DFT results

Compound, Space group, Functional, Mean Bader effective charge QB of Sc [e], Mean Bader effective charge QB of Pd [e], Mean Bader effective charge QB of Se [e]
Sc3PdSe (scandium palladium selenide), Cmcm, DFT-r2SCAN, 1.42, -2.59, -1.66